Calculated properties

| formula | symmetry | case | theory | remark | Ge donor level below the conduction band minimum [eV] | depth ΔE of the deepest defect level from the closer of Ec and Ev [eV] |
|---|---|---|---|---|---|---|
| orthorhombic MgInSnAs₃ | Imm2 | Ge_In | a hydrogen-like model (on r²SCAN+rVV10's band mass) | a hydrogen-like estimate | 0.01 | 0.01 |